beta-PbO2 (P42/mnm) was studied in MS2, where its calculated electronic gap between occupied and empty levels equals 0.000 eV. Within HSE, a (110)-oriented surface of CoPt2Pd2 (I4/mmm, No. 139) (slab thickness = 5.7 Å) is found to have a DOS within ~0.2 eV of E_F of 0.393 states/eV per atom, a spin polarisation of the electronic states near the Fermi level of -24.16 % and a largest single-site spin moment (m_max) of 2.544 Bohr magnetons. Na3PuO4 (Fmmm) was studied in LDA+U, where its largest single-site spin moment (m_max) equals 3.540 Bohr magnetons. Within HSE, S_O (next to 2 Bi) in Bi6MoO12 (R-3, No. 148) (substituted fraction x = 1/24) (remark: doubtful: the cells may differ in a second way, such as a distortion that only some of them made, so their differences needn't come from the stated change) is found to have an atomic volume change ΔΩ/Ω_0 of 9.671 %. Within GGA-PBEsol, In_B in dinickel boride (Ni2B) (I4/mcm, No. 140) (substituted fraction x = 1/8) is found to have a substitution energy of 4.12 eV. Experiment gives undoped Ta2O5 (phase not stated) a band gap of 3.9 eV. Within GGA-PBEsol, W_Ta in ditantalum pentoxide (Ta2O5) (Pbam, No. 55) (doped with 12.5% tungsten) is found to have a calculated largest energy gap near the Fermi level of 2.747 eV and a calculated electronic gap between occupied and empty levels of 0.000 eV. Bi_Se (next to 3 Hf) in HfZrSe2Te2 (P-3m1, No. 164) (substituted fraction x = 1/16) was studied in LDA, where its DOS within ~0.4 eV of E_F equals 0.261 states/eV per atom. Within r²SCAN, a (110)-oriented film of Nb8Pt (approximately 14 Å thick, with Mo on the outermost Nb sites) is found to have a calculated band gap of 0.00 eV. Neutral O_i in L10 CoNi (periodic cell with 32 atoms) was studied in N12, where its DOS within ~0.4 eV of E_F equals 1.237 states/eV per atom, its spin polarisation of the electronic states near the Fermi level equals -65.29 % and its largest single-site spin moment (m_max) equals 1.586 Bohr magnetons. Within TASK, the (11-20) surface of KNaGe2As2 (P3m1) (7.6 Å film) is found to have a VBM depth below vacuum of 2.73 eV. Within LDA, Ga_Ge (site 2 of 2) in MgSnGe2O6 (R3, No. 146) (substituted fraction x = 1/8) is found to have a calculated largest energy gap near the Fermi level of 2.417 eV and a calculated electronic gap between occupied and empty levels of 0.000 eV. Within r²SCAN, the (100) surface of LaMn2GeSi (I4mm) (6.0 Å film) (remark: doubtful) is found to have a work function Φ of 3.86 eV.